LiCoF4 [Cmmm] / PBEsol (remark: not the ground state) / magnetization M 0.00 μB/atom
Bi1 Eu2 Sb2 [Immm], -1% [010] uniaxial strain / r²SCAN / magnetization M 2.74 μB/atom
perovskite KNiF3 [Pm-3m], +0.75% biaxial strain in the (001) plane / PBEsol / magnetization M 0.00 μB/atom
Cr1 P2 Se6 [R3] / rev-vdW-DF2 / magnetization M 0.22 μB/atom
C4H12F2CuN20 [P4nc] / HISS / magnetization M 0.03 μB/atom
Co1 Ir1 [Pm-3m], same cell size and shape as IrAl / r²SCAN+SOC / magnetization M 1.65 μB/atom
Ba2CoOsO6 [I4/mmm], on the lattice of Sr2CoOsO6 / HSE06 / magnetization M 0.50 μB/atom
CsErO2 [R-3m] / PBEsol / magnetization M 0.75 μB/atom
Co1 Fe1 Ga1 Ru1 [P-42m] / HSE06 / magnetization M 1.28 μB/atom
NbCo2 [P63/mmc], -0.5% uniaxial strain along [0001] / HSE06 / magnetization M 1.59 μB/atom
Cu6 Fe2 Ge1 S8 [P-4m2] / BEEF-vdW (remark: not the ground state) / magnetization M 0.36 μB/atom
Al1 Co1 Li1 Nb1 [P42/mmc] / MS0 / magnetization M 0.17 μB/atom